## Au4Ag5InSn2 (P3m1)
WC results
average DOS within approximately ±0.4 eV of the Fermi level: 0.299 states/eV per atom

## TlPO3 (P21/c), (001) surface, 12.1 Å film
HSE06 results
CBM depth below vacuum: 2.22 eV

## Cr3Si-type Nb$_3$Pt
SG4 results
average DOS within approximately ±0.4 eV of the Fermi level: 1.111 states/eV per atom

## Pt$_2$Pd (I4/mmm), (110) surface plane, thickness t = 5.9 Å
LDA results
average DOS within approximately ±0.2 eV of the Fermi level: 2.062 states/eV per atom

## Ta$_2$AgAl$_3$ (P6$_3$/mmc)
SOGGA results
average DOS within approximately ±0.4 eV of the Fermi level: 0.314 states/eV per atom

## Co$_5$NiS$_8$ (F$\bar{4}$3m), Cu$_{\mathrm{Ni}}$ defect, 1 in every 4 substituted
r2SCAN results
substitution energy: 0.13 eV

## CaIn$_2$Te$_4$ (I422)
r2SCAN results
formation energy: -0.80 eV atom⁻¹

## FePt$_2$Ga (I4/mmm)
PBEsol results
average DOS within approximately ±0.2 eV of the Fermi level: 0.773 states/eV per atom
mean Fermi velocity ⟨v$_F$⟩: 3.079 10⁵ m/s
spin polarization near the Fermi level: -67.77 %
shear modulus (VRH average): 71.20 GPa
Young's modulus (Voigt–Reuss–Hill average): 192.6 GPa
C11: 288.8 GPa

## CaNi$_4$Sb$_2$ (I4/mcm)
r2SCAN results
formation energy: -0.38 eV atom⁻¹

## CsNiC$_3$N$_3$S$_3$ (P2$_1$/c)
PBEsol+DMFT results
largest screened d-shell local moment in the paramagnetic phase: 1.796 μ_B
max. instantaneous d moment: 1.865 μ_B

## CuAg$_3$ (P6$_3$/mmc)
EAM (force field) results
cell volume per atom: 15.8 Å^3/atom

## Sc2Hf2N3 (C2/m), (110) surface, 9.1 Å film
PBEsol results
average DOS within approximately ±0.2 eV of the Fermi level: 0.598 states/eV per atom

## La$_2$YScO$_6$ (P2$_1$/c), (010) surface plane, thickness t = 11.8 Å
HSE06 results
E$_{vac}$ − E$_{VBM}$: 6.27 eV

## 1T-palladium ditelluride, Ir$_{\mathrm{Pd}}$ defect, doped with 11.1% iridium
r2SCAN+SOC results
average DOS within approximately ±0.4 eV of the Fermi level: 0.449 states/eV per atom

## Fr$_2$NbBr$_6$ (Fm$\bar{3}$m), (110) surface plane, thickness t = 15.2 Å
r2SCAN+SOC results
average DOS within approximately ±0.2 eV of the Fermi level: 1.283 states/eV per atom

## CoAgAl3 (P3m1)
r2SCAN results
average DOS within approximately ±0.4 eV of the Fermi level: 0.296 states/eV per atom

## Hf$_2$Nb$_2$TiC$_5$ (R3m), V$_{\mathrm{Hf}}^{×}$ defect (site 2 of 2), supercell size: 40 atoms
HISS results
average DOS within approximately ±0.4 eV of the Fermi level: 0.160 states/eV per atom

## ZrTaV$_2$Ge$_2$ (P4mm), Ta$_{\mathrm{V}}^{×}$ defect, 24-atom supercell, elemental reference states
PBEsol results
E$_f$: 0.37 eV

## half-Heusler HfRhAs (F-43m), (110) surface, 10.6 Å film
LDA results
remark: doubtful: it includes the strain energy of another functional's geometry
surface formation energy: 2.05 J/m2

## ScBiSe$_3$ (P2$_1$/m), (010) surface plane, thickness t = 5.9 Å
WC results
E$_{vac}$ − E$_{VBM}$: 5.03 eV

## ZrMoGe (Pnma), (001) surface plane, thickness t = 12.4 Å
PBEsol results
average DOS within approximately ±0.2 eV of the Fermi level: 0.578 states/eV per atom

## Ti4MoRu3 (P4/mmm), Hf substituting for Ti (next to 8 Ru), 1 in 16
PET-OMAD-S (machine-learned potential) results
substitution energy: 0.17 eV

## Ba$_2$Ag$_4$BiAs$_3$ (P$\bar{4}$m2), Bi$_{\mathrm{As}}^{×}$ defect (5-fold site), 30-atom supercell, elemental reference states
PBEsol results
E$_f$: 0.52 eV

## Ta$_{12}$Cr (R$\bar{3}$m), (10$\bar{1}$1) surface plane, thickness t = 9.2 Å
HSE12 results
calculated band-gap energy: 0.00 eV

## B3N2As (P3m1), neutral As vacancy (site 1 of 2), 48-atom cell, from the pure elements
PBEsol results
E$_f$: -1.69 eV

## Sc2O2ClBr, Se substituting for Br in a sheet, 1 in 4
r2SCAN+D3(BJ) results
remark: doubtful
E$_{vac}$ − E$_{VBM}$: 7.05 eV

## AuSnBi (P3m1), Sb$_{\mathrm{Sn}}$ defect, 1 in every 9 substituted
HSE06 results
average DOS within approximately ±0.4 eV of the Fermi level: 0.429 states/eV per atom

## Ti$_4$MoRh$_{11}$ (Amm2), short dopant–dopant distance
LDA results
average DOS within approximately ±0.4 eV of the Fermi level: 0.852 states/eV per atom

## Ru$_3$PtGeSi$_3$, film, in (110) orientation,, t ≈ 11 Å, outermost Si atoms replaced with Pb
PBEsol results
E$_{vac}$ − E$_F$: 3.95 eV

## LuCu$_2$O$_4$ (I4$_1$/a), Hg$_{\mathrm{Cu}}$ defect, 1 in every 8 substituted
PBEsol results
lattice constant a: 5.629 Å
c lattice constant: 9.512 Å
⟨d$_{NN}$⟩ (dopant site, 4-fold coordination): 2.225 Å
ΔV/V (per-atom volumes): 3.362 %

## K$_4$Li$_3$AgTi$_2$S$_8$ (P1)
PBEsol results
remark: doubtful: the gap is so narrow that the bands may be inverted
harmonic mean of the directional hole effective masses: 1.610 m₀

## Mo2SeTe3 (Cm), sheet, 3 layers
rVV10 results
energy of cleavage: 0.48 J/m2